Simulation summary

* CdTiSeO6 (P312): PET-OMAD-S+D3(BJ) (machine-learned potential) V/N 11.3 Å3/atom
* molybdenum tin lead oxide (Mo4Sn3PbO16) (R3): DFT (PBEsol) B_0 21 GPa
* AuPN2 (I-42d): DFT (PBEsol) CBM effective mass 0.45 m₀
* intermetallic Mg2LaZn3 (P6/mmm): r2SCAN-L heat of formation -0.23 eV atom⁻¹